First-principles data

Crystal  Symmetry  Case  Method  Result
PbSi₃C₂Ge₂  P3m1, #156  -  r2SCAN+rVV10  lattice constant a 3.179 Å; cell length c 15.02 Å; mass density 5.823 g/cc; average nearest-neighbor distance 2.146 Å
Be₃CdO₄  I4̄2m, #121  on the lattice of Be3MgO4  DFT-r2SCAN  electron effective mass m* 0.42 m_e